DFT results

With r2SCAN+rVV10, we obtain for C4 Ca1 Hg1 [P6/mmm] an average volume per atom of 14.0 Å3/atom.

With r2SCAN+rVV10, we obtain for the (0 0 1) La4 Li1 Te5 surface [I4] a surface energy of 0.55 J m⁻².

Calculations on ilmenite-type ZnMnO<sub>3</sub> with r²SCAN (remark: the magnetic order is undecided) yield a net magnetic moment μ of 0.60 μB/atom.

Calculations on the (1 0 2) Hf1 O6 Zr2 surface [P4<sub>2</sub>/nmc] with r²SCAN yield a surface energy of 1.41 J m⁻².

Calculations on B1 Ir1 Ni3 Pt6 [Cmcm] with r²SCAN yield an average volume per atom of 13.5 Å3/atom.

With r²SCAN, we obtain for the (1 0 1) Ir1 P3 Si1 surface [Pc] (remark: may be polar) a surface energy of 1.53 J m⁻².

Calculations on S3 Sc4 Se3 [P2<sub>1</sub>/m] with r2SCAN+rVV10 yield a net magnetic moment μ of 0.00 μB/atom.

With r2SCAN+rVV10, we obtain for the (1 1 1) Cs1 O4 Re1 surface [Pbcn] (remark: perhaps lowered by a distortion) a surface energy of 0.16 J m⁻².

With r²SCAN, we obtain for Zr8Sn15TcO47F [P1] (remark: the magnetic order is undecided) a maximum local magnetic moment of 1.18 μ_B, a saturation magnetic polarisation J<sub>s</sub> of 0.03 T and an E(lowest non-FM order) − E(FM) of 0.0 meV per magnetic atom.

With r2SCAN+rVV10, we obtain for the (1 1 0) Be1 Cu2 S4 Si1 surface [I-4] (against: water) (remark: a learned potential puts a cut that couldn't be used 0.14 J/m² lower) an IE (semilocal DFT) of 5.46 eV and an electron affinity χ from a semilocal functional of 3.35 eV.

With r2SCAN+rVV10, we obtain for Ag7Hg4AlSn3TcTe8Se8 [P1] a heat of formation of -0.18 eV/atom.

Calculations on the (2 1 0) C1 Ni3 Zn1 surface [Pm-3m] (without spin polarization) with r²SCAN yield a surface energy of 2.02 J m⁻².

Calculations on Sc2SbSe [Pbam] with r²SCAN yield an elongation of the Wulff shape of 1.08, a flatness of the Wulff polyhedron of 1.09, a fraction of the Wulff shape covered by the predominant {hkl} family of 40 %, an average surface energy of the equilibrium crystal shape of 0.92 J m⁻², a formation energy E<sub>f</sub> of 5 nm NPs of -1.336 eV/atom and an equilibrium morphology sphericity of 0.95.

Calculations on GdCuHg16Be2Se20 [P-4] with r2SCAN+rVV10 yield a heat of formation of -0.38 eV/atom.

Calculations on B3 Cd1 Hg1 Ti2 [P-3m1] with r2SCAN+rVV10 yield a net magnetic moment μ of 0.00 μB/atom.

Calculations on a neutral vacant Se site in Al1 Li1 Sb2 Se2 Sr3 [R3m] (selenium chemical potential at its upper limit) with r2SCAN+rVV10 yield an E<sub>f</sub> of 5.19 eV.